Computed values

cubic UNi$_2$Sn / r2SCAN / N(E$_F$) with SOC 1.28 per eV per atom
K$_3$NaRe$_2$O$_9$ in P6$_3$/mmc / r2SCAN + SOC / r2SCAN band gap with spin-orbit coupling 2.23 eV
betaII-lithium cobalt silicate / r2SCAN+U / electron effective mass along a 12 m_e / electron effective mass along c 21 m_e
Ag$_2$Mg(SeO$_3$)$_2$ in C2/m / r2SCAN shifted to the HSE06 gap / n (λ = 589 nm, E at 25° to c) 1.98 / refractive index at 589 nm for light polarized along b 2.12 / index of refraction at 48° to the a-axis for a wavelength of 589 nm 2.23
Sr$_2$BN$_2$Br in R-3m / r2SCAN / B 2p electron count per atom (filled states) 1.5 / occupied B 2p band center relative to the valence band maximum -2.49 eV / N 2p electron count per atom (filled states) 4.5 / occupied N 2p band center relative to the valence band maximum -1.75 eV / Br 4p electron count per atom (filled states) 5.7 / occupied Br 4p band center relative to the valence band maximum -3.32 eV
CuRh$_2$Te$_4$ in Fd-3m / r2SCAN / modulus of elasticity in shear 25.4 GPa / E-modulus 69.1 GPa / Poisson's ratio 0.36 / crystal density 7.73 g/cm3 / B 81.8 GPa / universal anisotropic index 0.15
Tl$_2$U$_2$SnSe$_6$ in C2/m / r2SCAN+rVV10 / Sn 5s electron count per atom (filled states) 1.9 / normalized first moment of the occupied Sn 5s projected density of states about E$_F$ -5.71 eV / Sn 5p electron count per atom (filled states) 1.6 / Se 4p electron count per atom (filled states) 4.4 / normalized first moment of the occupied Se 4p projected density of states about E$_F$ -2.86 eV
Ra$_2$PtScO$_6$ in Fm-3m / r2SCAN / spectral reflectance R(λ) at 450 nm 16 % / spectral reflectance R(λ) at 550 nm 14 % / spectral reflectance R(λ) at 633 nm 11 % / spectral reflectance R(λ) at 650 nm 10 %
strontium orthoborate in Pnnm / r2SCAN / boron electric field gradient (V$_{zz}$) 2.69 ×10²¹ V/m² / EFG asymmetry parameter η at the B site 0.05 / absolute value of the nuclear quadrupole coupling constant of boron 2.64 MHz / highest B NQR frequency 1.32 MHz
BaIr$_2$In$_2$ in I4/mmm, recoil-free γ-ray resonance absorption by iridium-193 / r2SCAN / isomer shift (IS) at the Ir site relative to Ir metal 1.21 mm/s
GdSbI$_6$ in C2 / r2SCAN+rVV10 shifted to the HSE06 gap / RI (long-wavelength limit) 2.34 / ε$_{inf}$ 5.47 / real part of the complex refractive index at 589 nm 2.51 / optical anisotropy Δn in the long-wavelength limit 0.054 / birefringence at a wavelength of 589 nm 0.079 / Abbe's number 9.6
Hf$_3$Ge$_2$ in P4/mbm / r2SCAN (remark: metallic, and in good metals electrons carry most of the heat) / κ$_e$ (Wiedemann–Franz, 300 K) 16 W/(m·K) / B/G ratio 1.54 / compressional wave velocity 4.71 km/s / transverse sound velocity 2.78 km/s / Debye-averaged speed of sound 3.08 km/s / θ$_{Debye}$ 345 K / κ$_L$,min 0.81 W/(m·K)
Sc$_6$Ni$_5$Cu in Cmmm / r2SCAN (remark: metallic, and in good metals electrons carry most of the heat) / B/G ratio 2.37 / compressional wave velocity 5.67 km/s / transverse sound velocity 2.95 km/s / Debye-averaged speed of sound 3.30 km/s / θ$_{Debye}$ 391 K / κ$_L$,min 1.0 W/(m·K)
Y$_2$Rh$_7$P$_4$ in Pmn2$_1$ / r2SCAN / average Bader charge of Y 1.82 e / average Bader charge of Rh -0.34 e / average Bader charge of P -0.31 e
Sc$_3$CuN in Cmcm / r2SCAN / modulus of elasticity in shear 52.2 GPa / E-modulus 135 GPa / Poisson's ratio 0.29 / crystal density 4.32 g/cm3 / B 108 GPa / universal anisotropic index 0.26
PbSnWO$_6$ in P-31c / r2SCAN / electron band mass 0.64 m_e
LiTlRuBr6 in P312 / r2SCAN+rVV10 / convex hull distance ΔE$_{hull}$ 55 meV/atom / cohesive energy 2.94 eV/atom / crystal density 4.95 g/cm3 / energy of formation including the spin-orbit interaction -0.746 eV/atom
SrLaRh in P3m1 / r2SCAN+rVV10 / spectral reflectance R(λ) at 450 nm 44 % / spectral reflectance R(λ) at 550 nm 45 % / spectral reflectance R(λ) at 633 nm 47 % / spectral reflectance R(λ) at 650 nm 48 %
Pa$_2$H$_5$ in Ibam / r2SCAN / plasma frequency 3.33 eV / Fermi-surface rms average of v$_F$ 2.99 ×10⁵ m/s / electrical resistivity times electron MFP 13.9 ×10⁻¹⁶ Ω m² / lowest plasma frequency ω$_p$ 3.03 eV / maximum plasma frequency 3.50 eV / product of resistivity and electron mean free path along the most favourable axis 12.4 ×10⁻¹⁶ Ω m²
Rh$_2$InSi in P4/mmm / r2SCAN / real part of the relative permittivity at 633 nm 5.9 / ε″(633 nm) 17
V$_2$Ru$_5$Si in Pbam / r2SCAN / plasma frequency 2.84 eV / Fermi-surface rms average of v$_F$ 2.78 ×10⁵ m/s / electrical resistivity times electron MFP 18.1 ×10⁻¹⁶ Ω m² / lowest plasma frequency ω$_p$ 2.33 eV / maximum plasma frequency 3.27 eV / product of resistivity and electron mean free path along the most favourable axis 13.3 ×10⁻¹⁶ Ω m²
Y$_6$Ag$_5$Zn in Cmmm / r2SCAN / mean atoms-in-molecules (AIM) basin volume for Y 17.3 Å³ / mean atoms-in-molecules (AIM) basin volume for Ag 30.5 Å³ / mean atoms-in-molecules (AIM) basin volume for Zn 27.7 Å³
AgAuZn in Cm / r2SCAN / absorptive part ε$_2$ of the interband dielectric function averaged from 800 to 2500 nm 22
C$_{11}$H$_{11}$NOS$_2$ in P-1 / r2SCAN+rVV10 / electron DOS effective mass 4.6 m_e / effective density of states in the conduction band at 300 K 2.5e+20 cm^-3 / energy difference between the first and second conduction bands 0.13 eV / valence-band hole effective mass 8.1 m_e / valence band DOS mass 6.4 m_e / effective DOS N$_v$ (T = 300 K) 4.1e+20 cm^-3